Computed values

tetragonal HfNbC₂ in P4/mmm, +3% equibiaxial strain in (001)
functional: DFT-PBEsol
remark: without LO-TO splitting
highest optical phonon frequency at Γ: 650 cm-1

PbSnO2 in P4mm
functional: HSE06@PBE
computed minimum direct energy gap: 2.496 eV

hcp Cd in P63/mmc, -4.5% biaxial strain in the (0001) plane, other dimensions held
functional: DFT-PBEsol
electronic density of states near the Fermi level (within about 0.2 eV): 0.193 states/eV per atom
average in-plane normal stress (+ tensile, − compressive): -13.42 GPa

BaZrAl4Ge4 in P2/m, -1% biaxial strain in the (001) plane
functional: DFT-PBE
cell volume per atom: 22 A^3/atom